Computed values

r²SCAN gives Ba2SrZn3O6 [C2] an average distance from Sr to its 4 nearest neighbors of 2.518 Å.